With MS1, we obtain for AlInGaBAs4 (Pm) an alloy formation enthalpy from the Pmm2 parent compounds In2GaBAs4 and Al2GaBAs4 of 3.656 meV/atom.